Computed values

Crystal	Symmetry	Method	Result
Mn4Pt15Zn	P4/mmm, No. 123	DFT-r2SCAN	average atomic basin volume of manganese from Bader analysis 9.5 Å³; average atomic basin volume of platinum from Bader analysis 16.7 Å³; average atomic basin volume of zinc from Bader analysis 9.8 Å³
NpPd2Si2	I4/mmm, No. 139	DFT-r2SCAN	average atomic basin volume of neptunium from Bader analysis 20.5 Å³; average atomic basin volume of palladium from Bader analysis 18.1 Å³; average atomic basin volume of silicon from Bader analysis 15.2 Å³